Calculated properties

splitting of adsorbed cyclo[CH(SiCl3)CHCHCHCH] into adsorbed Cp and adsorbed SiCl3 on the Si-terminated (111) facet of NiSi2 | rev-vdW-DF2 (remark: not checked against measurements) | reaction energy at infinite separation of the adsorbed species: -0.08 eV
oxygen interstitial (O_i) in amorphous In-Ga oxide with In:Ga = 1:2, at a site where it rests at charge 0 as a peroxide ion, with O bonded to Ga at 1.90 Å, Ga at 1.97 Å, and O bonded to In at 2.15 Å, In at 2.26 Å | HSE06 (relaxed in HSE06) (remark: a learned potential made the glass; not checked against measurements, and a related check on crystals missed; one site in one model) | Ec − ε(0/−): 0.97 eV | Ec − ε(−/2−): 1.61 eV | ε(0/2−) − Ev: 1.72 eV | ε(0/−) − Ev: 2.04 eV | ε(−/2−) − Ev: 1.39 eV
the aqueous oxidation of the Ge-Ge bond of Ge(SiH3)2(OH)-GeH3 (a cluster model of SiGe) by H2O2, 3 further explicit waters, etchant at 1 mol/L, one-step oxidation | PBE0-D3(BJ)/SMD//B3LYP-D4 (remark: this method missed its lab check) | reactant-complex free energy at 25 °C, referenced to the free reactants: 16.6 kJ/mol | Gibbs energy of the transition state relative to the separated reactants (2 Ge-O bonds form, Ge-Ge breaks, O-O breaks and 2 H transfers, 25 °C): 137.1 kJ/mol | Gibbs free energy of the product complex relative to the separated reactants at 25 °C: -334.1 kJ/mol
CO2 on AlN(0001) where each top Al atom carries either NH2 (three in four) or NH3 (one in four), coverage 1.00 per nm², intact | r²SCAN+rVV10 (remark: the slab has an unscreened polarization field; at best metastable, as a reacted form is lower in r2SCAN+rVV10) | closest-contact distance between adsorbate O and surface H atoms not bonded to each other: 2.49 Å | maximum change in C–O bond length upon adsorption: 0.002 Å
the aqueous cleavage of the Ge-Ge bond of GeH2(GeH3)-GeH3 (a cluster model of germanium) by HF2⁻, 3 further explicit waters, etchant at 1 mol/L, direct path with no adduct | PBE0-D3(BJ)/SMD//B3LYP-D4 (remark: this method missed its lab check; the change with temperature is unreliable; a lower path may exist; ωB97M-V's barriers for Ge and SiGe are far above those from measured etch rates) | log10 k (Eyring, per bond, k in s⁻¹, 80 °C, 1 M etchant): -10.8
the gas-phase dissociation EtCHO⁺ → CH2CH2CHO⁺ (much stretched) + H, parent molecule: propanal | ωB97M-V//ωB97X-D3(BJ) (remark: not checked against measurements; DFT may falsely share the charge between the ion's pieces) | energy change on dissociation at 0 K: 2.55 eV
gas-phase dissociation SnH2(iPr) → SnH(iPr) + H | PBE0-D3(BJ)//ωB97X-D3(BJ) (remark: not checked against measurements) | bond dissociation energy at 0 K: 2.03 eV
AlH(Me-amd) on Rh(111), Me-amd: N,N'-dimethylacetamidinate | r²SCAN+rVV10//rev-vdW-DF2 (remark: the same calculation in rev-vdW-DF2 missed its lab check; the slab's lower magnetic state isn't used) | formation energy taking Al(s), CH4(g), NH3(g) and H2(g) as the reference states: 1.09 eV